Simulation summary

According to MACE-MPA-0 (machine-learned potential), an Al-on-In substitution (3-fold site) in In$_{3}$Se$_{4}$ (indium selenide) (R-3m) (1/12 substitution) (remark: doubtful: it includes the strain energy of another functional's geometry) has an energy of substitution of -0.43 eV. According to PET-OMAD-S (machine-learned potential), V$_{4}$C$_{2}$PS (P-6m2) has a mean atomic volume of 10.8 Å^3/atom. According to MACE-MPA-0 (machine-learned potential), the (100) face of Mn-Zn-Ga compound Mn$_{5}$ZnGa$_{2}$ (I4/mmm) (t$_{film}$ = 5.6 Å) has a specific surface energy of 1.59 J/m2. At the HSEsol+SOC level, the (110) face of Nb-Ru-Al compound NbRu$_{5}$Al$_{4}$ (P4/mmm) (t$_{film}$ = 6.4 Å) shows an E$_{vac}$ − E$_{F}$ of 4.78 eV. At the DFT-PBEsol level, a neutral Se monovacancy in CoK$_{5}$SeO$_{2}$ (P4/mmm) (supercell size: 36 atoms) shows a total magnetic moment per cell of 8 μB and a maximum site-projected spin moment of 1.645 μB. At the DFT-r2SCAN level, a P-on-O substitution (site 5 of 5) in lutetium pyrosilicate (P2$_{1}$/m) (1/28 substitution) shows a total magnetic moment per cell of 1 μB and a maximum site-projected spin moment of 0.351 μB. According to DFT-r2SCAN, the (100) face of Mg-La-Pd-Al compound MgLaPd$_{2}$Al (P4/nmm) (t$_{film}$ = 12.8 Å) has a specific surface energy of 1.08 J/m2. According to optB88-vdW, Sc substituting for Hf in HfTiAsP (P-6m2) (1 in 8) (remark: doubtful: it includes the strain energy of another functional's geometry) has an energy of substitution of -0.59 eV. According to DFT (LDA), the Ba-Pd-Ni-Ga compound BaPdNiGa (R3m) (remark: doubtful: it includes the strain energy of another functional's geometry) has an E$_{f}$ of -0.46 eV/atom. According to r²SCAN+rVV10, a two-dimensional crystal of germanium monoxide (Imm2) (layer number N = 1) has a CBM depth below vacuum of 2.92 eV. According to DFT-PBEsol, the (110) face of Hf-Ni-Ag compound Hf$_{2}$NiAg$_{3}$ (P4mm) (t$_{film}$ = 4.8 Å) has an E$_{vac}$ − E$_{F}$ of 4.39 eV. Measurements on Pt (Fm-3m) find a mean surface energy of 2.28 J/m² (solid at melting point). At the DFT-PBEsol level, the (110) surface of Pt (Fm-3m) (9.7 Å film) shows a specific surface energy of 2.31 J/m2. According to rVV10, a Cl-on-S substitution (site 3 of 5) in Mo$_{4}$S$_{5}$Se$_{2}$Te (P3m1) (1/15 substitution) (remark: doubtful: the moment doesn't fit the electron count, so bands are partly filled on this k-mesh) has a total magnetic moment per cell of 0.680 μB and a maximum site-projected spin moment of 0.161 μB. At the DFT-PBEsol level, a Bi-on-Se substitution (next to 2 Pb and 4 Sn) in PbSnSe$_{2}$ (lead tin selenide) (P-1) (1/12 substitution) shows a lattice constant a of 4.275 Å, a unit-cell parameter b of 7.358 Å, a c-axis length of 11.35 Å, a mean dopant–neighbour distance over the 6 closest atoms of 3.072 Å and a per-atom volume change ΔV/V$_{0}$ of 1.495 %. According to BEEF-vdW, the (110) face of Ir-Cu-Zn compound Ir$_{2}$CuZn (P4mm) (t$_{film}$ = 3.8 Å) has an E$_{vac}$ − E$_{F}$ of 5.07 eV. At the DD-PBE0 level, SrPS$_{3}$ (P2$_{1}$/c) shows a calculated largest energy gap near the Fermi level of 4.838 eV and a calculated energy gap between occupied and unoccupied states of 4.838 eV. According to DFT-HSE06, neutral Ga on the As site (next to 1 Al and 3 Ga) in AlGa$_{3}$As$_{2}$Sb$_{2}$ (P1) (supercell size: 32 atoms) (remark: doubtful: a hybrid seldom loses a moment, so this one has probably kept a false state from its start) has a calculated energy gap between occupied and unoccupied states of 0.000 eV, a total magnetic moment per cell of 0.000 μB and a maximum site-projected spin moment of 0.000 μB. According to DFT-HSE06, the (10-11) face of Sc$_{4}$S (scandium sulfide) (R-3m) (t$_{film}$ = 5.8 Å) (remark: doubtful: the cells may differ in a second way, such as a distortion that only some of them made, so their differences needn't come from the stated change) has an E$_{vac}$ − E$_{F}$ of 3.38 eV. According to PET-MAD-S 1.6 (machine-learned potential), ordered K$_{0.8}$Na$_{0.2}$At (R-3m) has a mean atomic volume of 47.4 Å^3/atom. According to r²SCAN+D3(BJ)-ATM, the (001) surface of Ta3WRu2 (Imma) (20.1 Å film) has an E$_{vac}$ − E$_{F}$ of 4.78 eV. At the DFT-HSE06 level, an Y-on-In substitution in thortveitite-type indium germanate (1/6 substitution) (remark: doubtful: it includes the strain energy of another functional's geometry) shows an energy of substitution of -5.74 eV. At the DFT-r2SCAN level, the (110) face of Ti-Ir-Au compound Ti$_{4}$IrAu (P4/mmm) (t$_{film}$ = 8.6 Å) shows an E$_{vac}$ − E$_{F}$ of 4.06 eV. At the BEEF-vdW level, K$_{2}$NaNbO$_{4}$ (potassium sodium niobium oxide) (I-4) (remark: doubtful: it includes the strain energy of another functional's geometry) shows an E$_{f}$ of -2.29 eV/atom. At the PBE0 level, HfMoZr$_{6}$O$_{16}$ (hafnium molybdenum zirconium oxide) (I222) shows a net magnetic moment μ of 0.08 μB per atom. According to DFT-HSE06, the (100) face of BaNi$_{2}$SnSb (barium nickel tin antimonide) (P4/nmm) (t$_{film}$ = 6.8 Å) (remark: doubtful: it includes the strain energy of another functional's geometry) has a specific surface energy of 0.80 J/m2. At the DFT-PBEsol level, Ga6PNAs3Sb (Pm) shows a polycrystalline shear modulus in the Voigt-Reuss-Hill approximation of 42.81 GPa, a Young's modulus (Voigt–Reuss–Hill average) of 107.7 GPa, a highest zone-center phonon frequency of the computed cell of 555.4 cm-1, a mixing enthalpy with respect to Pmm2 Ga$_{6}$P$_{2}$As$_{3}$Sb and Pmm2 Ga$_{6}$N$_{2}$As$_{3}$Sb of 13.80 meV/atom, a VRH Poisson's ratio of 0.258 and a longitudinal wave speed c$_{L}$ in a polycrystal of 4.934 km s⁻¹. At the SevenNet-0 (machine-learned potential) level, the Zr-Mn-Al-Sn compound ZrMn$_{6}$AlSn$_{5}$ (P-6m2) shows a polycrystalline shear modulus in the Voigt-Reuss-Hill approximation of 48.94 GPa, a Young's modulus (Voigt–Reuss–Hill average) of 124.6 GPa, a second-order elastic constant C$_{11}$ of 147.5 GPa, a second-order elastic constant C$_{12}$ of 56.53 GPa, a second-order elastic constant C$_{13}$ of 51.39 GPa and a second-order elastic constant C$_{33}$ of 220.4 GPa. According to vdW-DF2, BiAg$_{2}$SbO$_{2}$S$_{2}$ (Imma) has a calculated E$_{gap}$ of 0.48 eV. According to DFT-HSE06, the (100) face of Cs$_{2}$NiBr$_{5}$ (cesium nickel bromide) (I4mm) (t$_{film}$ = 18.8 Å) has a maximum site-projected spin moment of 1.158 μB. At the DFT-HSE06 level, an O-on-C substitution in Mo$_{4}$TaCN$_{4}$ (P3m1) (1/4 substitution) shows an energy of substitution of 0.20 eV. According to r²SCAN+rVV10, Mn2CoGe (F-43m) (remark: doubtful: the run may have ended in a false, metastable or unconverged electronic or spin state) has a near-Fermi-level density of states (DOS, window half-width ≈ 0.4 eV) of 0.602 states/eV per atom, a spin polarization near E$_{F}$ of -38.24 % and a maximum site-projected spin moment of 3.830 μB. According to DFT-HSE06, an I-on-Te substitution (site 1 of 2) in Zn$_{4}$S$_{2}$SeTe (P3m1) (1/8 substitution) has a calculated largest energy gap near the Fermi level of 1.065 eV and a calculated energy gap between occupied and unoccupied states of 0.000 eV.